compound & space group & system & functional & remark & result \\
\hline
Gd$_3$LaO$_6$ & Pm & $\mathrm{N_{O}}$ defect (site 1 of 6), on 1 of 18 sublattice sites & HSE06 & - & calculated E$_{LUMO}$ − E$_{HOMO}$ 2.341 eV; total magnetic moment per cell 64 Bohr magnetons; max. atomic spin moment m$_s$ 6.869 Bohr magnetons \\
ZnCdO$_2$ & Pmn2$_1$ & $\mathrm{Cu_{Zn}}$ defect, on 1 of 8 sublattice sites & r²SCAN & - & calculated E$_{LUMO}$ − E$_{HOMO}$ 0.065 eV \\
GaInCu$_2$O$_4$ & Pmma & $\mathrm{Va_{In}}^{0}$ defect, 32-atom supercell & HSE06 & - & calculated E$_{LUMO}$ − E$_{HOMO}$ 0.000 eV; total magnetic moment per cell 3 Bohr magnetons; max. atomic spin moment m$_s$ 0.337 Bohr magnetons \\
Ga$_3$AsSb$_2$ & I$\bar{4}$m2 & $\mathrm{Va_{As}}^{0}$ defect, 30-atom supercell & GGA-PBEsol & - & calculated E$_{LUMO}$ − E$_{HOMO}$ 0.000 eV \\
GaIn$_2$PAs$_2$ & Imm2 & $\mathrm{Va_{As}}^{0}$ defect (next to 2 Ga and 2 In), 30-atom supercell & HSE03 & doubtful: the step to a band edge, which was taken from another method's bands, may not hold here & calculated E$_{LUMO}$ − E$_{HOMO}$ 0.000 eV \\
Al$_2$GaAs$_3$ & P3m1 & $\mathrm{Va_{As}}^{0}$ defect (next to 3 Al and 1 Ga), biaxially strained by +1% in the (0001) plane ({111} in cubic notation), cell of 54 atoms & HSE06 & - & calculated E$_{LUMO}$ − E$_{HOMO}$ 0.234 eV; max. atomic spin moment m$_s$ 0.184 Bohr magnetons \\
SnSi$_7$ & Pmm2 & $\mathrm{Al_{Sn}}$ defect, on 1 of 4 sublattice sites & GFN1-xTB (tight binding) & - & calculated E$_{LUMO}$ − E$_{HOMO}$ 0.000 eV \\
Sc3AlN4 & P4/mmm & - & WC & - & calculated E$_{LUMO}$ − E$_{HOMO}$ 0.047 eV \\
Ru$_4$GeSi$_3$ & R3 & $\mathrm{Mn_{Ru}}$ defect (next to 1 Ge, 6 Ru and 6 Si), doped with 25% manganese & GGA-PBEsol & - & calculated E$_{LUMO}$ − E$_{HOMO}$ 0.000 eV \\
LiO & P-62m & neutral Li interstitial, 36-atom cell & r2SCAN0 & - & calculated E$_{LUMO}$ − E$_{HOMO}$ 0.000 eV; total magnetic moment per cell 1 Bohr magnetons; max. atomic spin moment m$_s$ 0.194 Bohr magnetons \\
AlGaAsSb & Pm & - & PBE+D3(BJ) & - & calculated E$_{LUMO}$ − E$_{HOMO}$ 0.022 eV \\
K2PdCl6 & Fm-3m & Se substituting for Cl, 1 in 24 & HSEsol & - & calculated E$_{LUMO}$ − E$_{HOMO}$ 0.201 eV \\